At the r²SCAN+rVV10 level, PdSe (R$\bar{3}$m) (lattice parameters set to PtSe values) shows a C13 of 38.29 GPa, a C33 of 59.00 GPa, a C44 of 16.32 GPa and a VRH Poisson's ratio of 0.364. At the HSE06 level, MnGeN$_{2}$ (P6$_{3}$/mmc) shows a C13 of 101.5 GPa, a C33 of 684.6 GPa, a C44 of 136.3 GPa, a largest atomic spin magnetic moment of 2.890 Bohr magnetons, a VRH Poisson's ratio of 0.212 and a speed of sound (longitudinal, polycrystalline) of 7.998 km s⁻¹. Experiment gives MnGeN2 (Pna21) an ordered moment of 3.5 μB (for Mn, 298 K). At the PBEsol level, Cr$_{4}$Zn$_{2}$CS (P$\bar{3}$m1) (remark: not the ground state) shows a C13 of 133.1 GPa, a C33 of 327.1 GPa, a C44 of 108.9 GPa, a largest atomic spin magnetic moment of 0.645 Bohr magnetons, a VRH Poisson's ratio of 0.248 and a speed of sound (longitudinal, polycrystalline) of 6.701 km s⁻¹. At the r2SCAN level, TiPd$_{2}$In (P4/mmm) shows a C13 of 115.8 GPa, a C33 of 169.1 GPa, a C44 of 49.63 GPa and a VRH Poisson's ratio of 0.374. According to PBEsol, RbScHf$_{2}$O$_{6}$ (P4/mmm) has a C13 of 46.40 GPa, a C33 of 381.4 GPa, a C44 of 45.81 GPa, a VRH Poisson's ratio of 0.271, a speed of sound (longitudinal, polycrystalline) of 6.260 km s⁻¹ and a transverse acoustic velocity v$_{T}$ in polycrystalline form of 3.507 km s⁻¹. According to LDA+SOC, U2Hf (P6/mmm) has a C13 of 45.47 GPa, a C33 of 293.4 GPa, a C44 of 116.1 GPa, a VRH Poisson's ratio of 0.188, a speed of sound (longitudinal, polycrystalline) of 3.845 km s⁻¹ and a transverse acoustic velocity v$_{T}$ in polycrystalline form of 2.384 km s⁻¹. According to PBEsol, CdSc2SnO6 (R3) (on the lattice of MgSc2SnO6) has a C13 of 164.9 GPa, a C33 of 256.3 GPa, a C44 of 67.82 GPa, a VRH Poisson's ratio of 0.366, a speed of sound (longitudinal, polycrystalline) of 7.133 km s⁻¹ and a transverse acoustic velocity v$_{T}$ in polycrystalline form of 3.283 km s⁻¹. According to optB88-vdW, NiAl (R-3m) has a C13 of 89.24 GPa, a C33 of 316.8 GPa, a C44 of 61.36 GPa, a VRH Poisson's ratio of 0.322, a speed of sound (longitudinal, polycrystalline) of 6.193 km s⁻¹ and a transverse acoustic velocity v$_{T}$ in polycrystalline form of 3.176 km s⁻¹. Experimentally, NiAl (CsCl type (B2), Pm-3m) has a Poisson's ratio of 0.31. At the r2SCAN level, Hf$_{3}$VFe$_{4}$ (P4/mmm) (remark: doubtful) shows a C13 of 80.19 GPa, a C33 of 255.6 GPa, a C44 of 60.10 GPa, a largest atomic spin magnetic moment of 2.404 Bohr magnetons, a local orbital moment on the most magnetic species of 0.028 Bohr magnetons and a VRH Poisson's ratio of 0.262. According to LDA, AgCdPS4 (I-4) has a C13 of 40.94 GPa, a C33 of 60.24 GPa, a C44 of 20.77 GPa, a VRH Poisson's ratio of 0.356, a speed of sound (longitudinal, polycrystalline) of 3.812 km s⁻¹ and a transverse acoustic velocity v$_{T}$ in polycrystalline form of 1.801 km s⁻¹. At the PBEsol level, wurtzite CdTe (P63mc) shows a C13 of 28.24 GPa, a C33 of 71.27 GPa, a C44 of 11.80 GPa, a VRH Poisson's ratio of 0.351, a speed of sound (longitudinal, polycrystalline) of 3.217 km s⁻¹ and a transverse acoustic velocity v$_{T}$ in polycrystalline form of 1.540 km s⁻¹. Experimentally, CdTe (F-43m) has a Poisson's ratio of 0.4. Experimentally, CdTe (zincblende, F-43m) has a longitudinal speed of sound of 3.35 km/s and a transverse speed of sound of 1.7 km/s (300 K). According to r2SCAN, CdAlPS (R3m) has a C13 of 46.76 GPa, a C33 of 149.0 GPa, a C44 of 27.94 GPa, a VRH Poisson's ratio of 0.309, a speed of sound (longitudinal, polycrystalline) of 5.654 km s⁻¹ and a transverse acoustic velocity v$_{T}$ in polycrystalline form of 2.973 km s⁻¹.